DFT results

We ran HSE06 on r2SCAN geometries on an O atom (bonded to 3 Ga; 2.93 Å from the defect) at interstitial H (charge -1; as H on metal; nearest metals Ga at 1.5 Å, In at 2.5 Å, Ga at 2.8 Å, Ga at 2.9 Å and Ga at 3.2 Å) in amorphous oxide of In and Ga in the atomic ratio 1:5 (remark: such values missed their lab check; a learned potential made the glass; usually not the lowest form at this charge) and found that its electric quadrupole coupling constant C_Q of the O-17 nucleus is 4.31 MHz. We ran r²SCAN on a Zn atom (neighbours O at 1.90 and 1.92 Å; H at 1.65 Å; nearest metal Ga at 2.57 Å; 1.56 Å from the defect) at an O vacancy holding one H (charge 0; as H on metal; the missing O was bonded to 1 Ga and 2 Zn; nearest metals Zn at 1.6 Å, Ga at 1.9 Å, Zn at 1.9 Å, Zn at 3.1 Å and Zn at 3.5 Å) in amorphous Ga-Zn oxide (Ga:Zn = 1:5) (remark: not checked against measurements; a learned potential made the glass; it may ionize in a larger cell; the isotropic part lacks core polarization; this form is never the stable one in HSE06) and found that its a_iso(⁶⁷Zn) is 9.1 MHz, its principal ⁶⁷Zn hyperfine coupling constant of smallest magnitude is 2.7 MHz, its zinc-67 principal hyperfine parameter A of intermediate magnitude is -4.4 MHz and its ⁶⁷Zn hyperfine principal value (largest in magnitude) is 29.1 MHz. When As on Ga's site near the interface of Al2O3 on In0.5Ga0.5As(110) (0.9 Å into the In0.5Ga0.5As from interface 2, the lower (110) face of In0.5Ga0.5As against Al2O3, at a site bonded to 3 As + 1 O, Fermi level at the VBM of In0.5Ga0.5As, against grey As and α-Ga) is calculated with r²SCAN (remark: one site in one model; includes a wider rearrangement of the stack; not converged with the cell's size; not checked against measurements), the E_f (q = -1) is 1.58 eV. We ran r2SCAN with a full core hole on an O atom (neighbours Zn at 1.92 Å (which has 4 O), Zn at 1.94 Å (3 O), Zn at 2.05 Å (4 O), In at 2.14 Å (6 O); 2.52 Å from the defect) at an O vacancy (charge 0; the missing O was bonded to 2 In and 2 Zn; nearest metals Zn at 1.7 Å, In at 1.8 Å, In at 2.1 Å, Zn at 2.9 Å and Zn at 3.5 Å) in amorphous oxide of In and Zn in the atomic ratio 1:2 (spectrum broadened by 1 eV, photon energies calibrated using the experimental ZnO peak) (remark: not checked against measurements; a learned potential made the glass; it may ionize in a larger cell) and found that its peak absorption cross section at the oxygen K edge (1st peak out of 4) is 0.93 Mb, its O K-edge XANES peak height (absolute cross section, 2nd of 4 peaks) is 0.98 Mb, its O K-edge XAS peak height (absolute cross section, 3rd of 4 peaks) is 0.86 Mb and its σ_abs at the 4th of 4 O K-edge maxima is 0.45 Mb. We ran LAK on r2SCAN geometries on an O atom (bonded to 2 Ga and 2 Zn; 3.64 Å from the defect) at interstitial H (charge -1; as a hydroxyl; nearest metals Zn at 2.4 Å, Zn at 2.5 Å, Zn at 2.6 Å, Zn at 2.6 Å and Ga at 3.2 Å) in amorphous Ga-Zn oxide (Ga:Zn = 1:2) (remark: such values missed their lab check; a learned potential made the glass; metals trap two of the electrons, and in HSE06 such forms are almost never as stable as charge +1; includes a lasting rearrangement of the glass) and found that its electric quadrupole coupling constant C_Q of the O-17 nucleus is 3.05 MHz. We ran HSE06 on r2SCAN geometries on GaSb:Te (F-43m, [Te] = 1.1×10²¹ cm⁻³, 6.25% of the Sb sublattice) (neutral dopant repeated periodically, cell clamped at the dopant-free r2SCAN+rVV10 lattice, SO coupling ignored) (remark: this method missed its lab check) and found that its theoretical ΔEg (undoped host, same electron density, jellium background) is -0.010 eV. We ran rev-vdW-DF2 on (C2H5)C5H5(a) → (C2H5)C5H4(a) + H(a) on rhodium (100) (EtCpH: 1-ethylcyclopentadiene) and found that its transition-state C–H bond length for the bond being broken is 1.33 Å, its magnitude of the imaginary frequency at the transition state in the rigid-slab approximation is 444 cm^-1, its net Bader charge on the adsorbate in the activated complex is -0.16 e and its zero-point energy correction to the forward activation energy is -0.11 eV. When an O atom (bonded to 2 In and 1 Ga; 2.18 Å from the defect) at interstitial H (charge -1; as a hydroxyl; nearest metals Ga at 2.5 Å, In at 2.6 Å, Zn at 2.6 Å, Zn at 3.0 Å and In at 3.1 Å) in amorphous In-Ga-Zn oxide (In:Ga:Zn = 3:2:1) is calculated with HSE06 on r2SCAN geometries (remark: such values missed their lab check; a learned potential made the glass; it may ionize in a larger cell; metals trap two of the electrons, and in HSE06 such forms are almost never as stable as charge +1; includes a lasting rearrangement of the glass), the electric quadrupole coupling constant C_Q of the O-17 nucleus is 5.02 MHz. When the ligand transfer F* + AlCl2(CH3) → Cl* + AlFCl(CH3), which hands Cl to a top Zr atom (originally bonded to 5 F and 3 O) on fluorinated monoclinic ZrO₂(1̄11) surface at a F coverage of 18.0 nm⁻² (cell area 1.33 nm²) is calculated with r2SCAN+rVV10 (remark: the starting site has a lower form; the surface is metastable, as it has a lower form), the ΔZPE of activation from the adsorbed state is -0.01 eV, the ZPE(TS) − ZPE(separated reactants) is 0.03 eV, the ZPE correction to the adsorption energy before reaction is 0.05 eV and the ZPE correction to the reaction energy (separated reactants → separated products) is 0.00 eV. When a Hg substitutional (Hg_C) in diamond (C) (charge 0, spin 1, about C2v symmetry, nucleus: C with 4 C at 1.49 to 1.57 Å, 1.49 Å from the atom with the most spin, mean of 4 alike) is calculated with PBEsol on HSE06 geometries, the A_iso(¹³C) is -6.66 MHz, the axial component b of the carbon-13 hyperfine tensor (A∥ = a + 2b) is 0.77 MHz and the ∫(ρ↑ − ρ↓) dV over the atom's Voronoi cell is 0.008 electrons. When CH₃O adlayer on the Al/Ru-terminated RuAl(110) surface (A = 1.01 nm²) is calculated with rev-vdW-DF2 (remark: not checked against measurements; the surface itself rearranges), the integral formation energy per adsorbate at 9.9 nm⁻² coverage, vs. CH₄(g), H₂O(g) and H₂(g) is 0.53 eV, the integral formation energy per adsorbate at 10.9 nm⁻² coverage, vs. CH₄(g), H₂O(g) and H₂(g) is 0.65 eV and the integral formation energy per adsorbate at 11.8 nm⁻² coverage, vs. CH₄(g), H₂O(g) and H₂(g) is 0.78 eV. When the reaction N-Zr(NH2)2(NMe2)* + NH3 → N-Zr(NH2)3* + HNMe2 (co-reactant's ligand exchange; following N-H* + Zr(NMe2)4 → N-Zr(NMe2)3* + HNMe2 and then N-Zr(NMe2)3* + NH3 → N-Zr(NH2)(NMe2)2* + HNMe2 and then N-Zr(NH2)(NMe2)2* + NH3 → N-Zr(NH2)2(NMe2)* + HNMe2; the grafted Zr is bonded to one N, one NH and one NH2 of the surface) on β-Si₃N₄(0001) with NH₂ at 6.0 × 10¹⁴ cm⁻² and NH at 6.0 × 10¹⁴ cm⁻² (simulation cell of area 1.50 nm²) is calculated with r2SCAN+rVV10 (remark: this method missed its lab check on barriers), the forward barrier from the adsorbed state is 0.82 eV, the ΔETS (vs. separated reactants) is 0.10 eV, the ΔE‡_rev (adsorbed products → TS) is 0.41 eV and the overall Ea (max. rise from any state to a later state, incl. desorption) is 0.95 eV. We ran TASK on r2SCAN geometries on Si3Ge (P-4m2) with Sb on 0.521% of the Si sites (1.9×10²⁰ cm⁻³) (ordered alloy, periodic array of neutral dopants, site beside 2 Si and 2 Ge, at the undoped r2SCAN lattice, site symmetry mm2, no spin-orbit coupling) (remark: not checked against measurements; another form is close in energy, and other methods may prefer it) and found that its EF relative to the CB edge (undoped host, rigid bands, equal number of added electrons) is 0.267 eV and its D(EF) for rigid bands of the pure host at matched electron density is 1.8e+21 per eV per cm³. We ran r2SCAN-D4/SMD//B3LYP-D4 on the aqueous cleavage of the Si-O bond of Si(OH)₃-OB(OH)₂ (a cluster model of borosilicate glass) by HF with HCl (3 extra explicit H2O, [preassociated etchant] = 1 M, associative mechanism) (remark: this method missed its lab check) and found that its Gibbs free energy barrier at 25 °C (largest rise from the reactants or any preceding minimum) is 47.2 kJ mol⁻¹ and its log10 of the reaction rate per bond in 1/s from the Eyring equation at 25 °C with the preassociated etchant complex at 1 M is 4.5. When KTaO3 (space group Pm-3m) (cubic perovskite structure, in tension along [111], other stresses relaxed) is calculated with r²SCAN (remark: run without spin, though a magnetic state lies lower at the highest stress; past the first instability in r2SCAN), the ΔV/V0 at 15% tensile strain is 6.9 %, the ΔV/V0 at 17.5% tensile strain is 8.2 %, the ΔV/V0 at 20% tensile strain is 9.5 %, the ΔV/V0 at 22.5% tensile strain is 11.0 %, the ΔV/V0 at 25% tensile strain is 12.5 % and the ΔV/V0 at 27.5% tensile strain is 14.0 %. We ran r²SCAN on the F-43m AlP host with tellurium incorporated at 1.56% of the phosphorus lattice positions (3.8×10²⁰ cm⁻³) (periodic neutral impurities, r2SCAN lattice of the undoped host, spin-orbit coupling neglected) (remark: the same calculation in HSE06 missed its lab check) and found that its theoretical doping-induced band gap change between the host-like band edges is -0.015 eV. When HCl/Cu₂O(111) (9.7 molecules nm⁻² adsorbed on the clean surface) (cell area 1.24 nm²) is calculated with r2SCAN+rVV10 (remark: a rebuilt layer, which a real surface needn't reach), the mean Bader charge before the modification, lifted surface Cu bonded to 3 Cl of the added atoms is 0.56 e, the mean Bader charge after the modification, lifted surface Cu bonded to 3 Cl of the added atoms is 0.60 e, the mean Cu–Cu back-bond length before modification (intact bonds, lifted surface Cu bonded to 3 added Cl) is 2.519 Å and the avg. d(Cu–Cu) of intact backbonds after modification (lifted surface Cu bound to 3 added Cl) is 2.526 Å. When a Ga atom (bonded to 4 O; to 5 O without the defect; 3.86 Å from the defect) at interstitial H (charge -1; as a hydroxyl; nearest metals Zn at 2.4 Å, In at 2.5 Å, In at 2.5 Å, Ga at 2.7 Å and Ga at 2.7 Å) in amorphous In-Ga-Zn oxide (In:Ga:Zn = 2:3:1) is calculated with r²SCAN (remark: such values missed their lab check; a learned potential made the glass; metals trap two of the electrons, and in HSE06 such forms are almost never as stable as charge +1), the ⁷¹Ga quadrupolar coupling constant C_Q is -9.5 MHz and the ηQ is 0.71. When an Au substitutional on Ge (Au_Ge) in cristobalite-like GeSe₂ (space group I4̄2d) is calculated with HSE (remark: spin-orbit coupling matters here, and is left out; less sure for a partly filled d or f shell; the host's gap may be too narrow), the E(+/2+) - E_VBM is 0.33 eV, the E_CBM - E(+/2+) is 2.11 eV, the E(−/+) - E_VBM is 0.59 eV, the E_CBM - E(−/+) is 1.85 eV, the E(2−/−) - E_VBM is 1.74 eV and the E_CBM - E(2−/−) is 0.70 eV. We ran r²SCAN on θ-CuAl₂(001) (Al-terminated)/α-quartz SiO₂(0001) (O-terminated) CSL interface with Mn in place of Al (1.08 nm² of interface per solute atom, surface cell ratio 3:5, relative rotation 15°, residual SiO₂ strain 3.5% / -0.4%) (remark: not checked against measurements; an idealized interface, with no sites tried inside the SiO2; the partner has distorted; the conductor would break within itself first; the fracture surfaces are metastable; the bare oxygen-rich face may have a lower form) and found that its bulk-to-free-surface segregation energy of a substitutional solute, bulk CuAl₂ to CuAl₂ fracture surface (negative ⇒ segregation favoured) is -0.11 eV. We ran r2SCAN+rVV10 on wurtzite AlN with Be on 16.7% of the cation sites and Ge on 16.7% of the cation sites (stress-free, one quasi-random Al32Be8Ge8N48 cell, lowest unconstrained path found for polarization reversal in 48 formula units) (remark: not checked against measurements) and found that its activation barrier for ferroelectric switching is 89.8 meV per formula unit. We ran GGA-PBEsol on Y solute substituting for Nb at the edge dislocation with Burgers vector 1/2⟨111⟩ in Nb (space group Im3̄m) (b = 1/2⟨111⟩, ξ ∥ ⟨112⟩, (110) glide plane, defect repeated periodically every 8.0 Å along the line) and found that its bulk value of the shortest Y bond length is 2.94 Å and its net charge on the yttrium atom from Löwdin population analysis, in the bulk is -0.28 e. When vanadium (V, which isn't a vacancy) on Ga's site in β-Ga2O3 (space group C2/m) (in its lowest form at each charge) is calculated with DD-r2SCAN (remark: not checked against measurements), the E(0/+) - E_VBM is 2.77 eV, the dε(+1/0)/dP, referenced to the VBM is 16 meV/GPa and the pressure coefficient of EC − ε(+1/0) is 29 meV/GPa. We ran HSE06 ΔSCF on r2SCAN+rVV10 geometries on a Cl atom (in Cl3Si; bonded to Si, and to Hf of the surface) of reacted SiCl4 (split into Cl3Si (on Hf and O) and Cl (on Hf)) on fluorinated monoclinic HfO2(001), with 7.6 bridging F per nm² (coverage 0.95 per nm²) (remark: not checked against measurements; one of several forms of this termination; the surface is metastable, as it has a lower form; other products may be lower) and found that its ΔBE(Cl 2p3/2) vs. Cl bonded to Si in SiCl₄(g) is -0.86 eV.